Task: estimate the HSE06-D3(BJ)//r2SCAN+rVV10 result for the reaction O-H* + LaCp3 → O-La(C5H5)2* + CpH (LaCp3 = tris(cyclopentadienyl)lanthanum) at a full inhibitor layer of butanethiol (bound by BuSH + OH* → C4H9S* + H2O; 3.3 per nm²), less one molecule per cell, on OH-terminated amorphous HfO2 (6.7 OH nm⁻²) (1.19 nm² cell) (remark: not checked against measurements; one patch of a glass that a learned potential made).
Answer: transition-state energy (relative to the separated reactants) -0.66 eV, activation barrier (from the adsorbed state) 0.89 eV, shift of the transition-state energy by the inhibitor (inhibited less uninhibited surface, each at its best site) 0.68 eV, reaction energy (from the separated reactants to the adsorbed products) -1.03 eV and reaction energy (from the separated reactants to the separated products) -0.37 eV

Q: What does optB88-vdW//r2SCAN+rVV10 give for the reaction RuCpEt(CO)2 → Ru(C5H5)(CO)2* + Et* (RuCpEt(CO)2 = dicarbonyl(cyclopentadienyl)(ethyl)ruthenium) at a full inhibitor layer of bis(dimethylamino)dimethylsilane (bound by SiMe2(NMe2)2 → SiC4H12N* + C2H6N*; 1.1 per nm²), less one molecule per cell, on bare TiN(100) surface (1.78 nm² cell) (remark: not checked against measurements; its electronic state is in doubt)?
A: The transition-state energy (relative to the separated reactants) is -0.35 eV, the activation barrier (from the adsorbed state) is 0.73 eV and the shift of the transition-state energy by the inhibitor (inhibited less uninhibited surface, each at its best site) is -0.06 eV.

Task: estimate the optB88-vdW//r2SCAN+rVV10 result for the reaction MoCl5 → MoCl4* + Cl* at a full inhibitor layer of 1-octanethiol (bound by OctSH → C8H17S* + ½ H2; 6.1 per nm²) on clean W(110) surface (1.48 nm² cell) (remark: not checked against measurements; the top may be a constrained point on the way into the layer).
Answer: transition-state energy (relative to the separated reactants) 4.34 eV and shift of the transition-state energy by the inhibitor (inhibited less uninhibited surface, each at its best site) 10.34 eV

Q: What does rev-vdW-DF2//r2SCAN+rVV10 give for the reaction Ru(tmm)(CO)3 → Ru(CO)3* + tmm* (Ru(tmm)(CO)3 = tricarbonyl(trimethylenemethane)ruthenium) at a full inhibitor layer of butyltrihydroxysilane (bound by Si(nBu)(OH)3 → SiC4H11O3* + ½ H2; 5.4 per nm²) on clean Cu(111) surface (1.48 nm² cell) (remark: not checked against measurements; a surface atom is drawn up, over an unknown barrier; from a constrained structure, not a true saddle; its electronic state is in doubt; the reference layer relaxed to a lower form)?
A: The transition-state energy (relative to the separated reactants) is 3.86 eV, the activation barrier (from the adsorbed state) is 4.08 eV and the shift of the transition-state energy by the inhibitor (inhibited less uninhibited surface, each at its best site) is 3.86 eV.

Q: What does RPBE//r2SCAN+rVV10 give for the reaction MoO2(acac)2 → MoO(acac)2* + O* (MoO2(acac)2 = bis(acetylacetonato)dioxomolybdenum) on bare Ru(0001) (1.57 nm² cell) (remark: r2SCAN+rVV10 missed its lab check on barriers; an unconfirmed saddle)?
A: The transition-state energy (relative to the separated reactants) is 0.39 eV.

Task: estimate the ωB97M-V//r2SCAN+rVV10 result for the reaction [C2H3O2]* + CoCp(CO)2 → [C2H3O2]Co(C5H5)(CO)* + CO (CoCp(CO)2 = dicarbonyl(cyclopentadienyl)cobalt) at a full inhibitor layer of acetic acid (bound by AcOH + OH* → C2H3O2* + H2O; 3.4 per nm²) on OH-terminated amorphous SiO2 (4.1 OH nm⁻²) (1.45 nm² cell) (remark: not checked against measurements; an unconfirmed saddle; its electronic state is in doubt; one patch of a glass that a learned potential made; the slab has a lower form).
Answer: transition-state energy (relative to the separated reactants) 0.98 eV and activation barrier (from the adsorbed state) 1.70 eV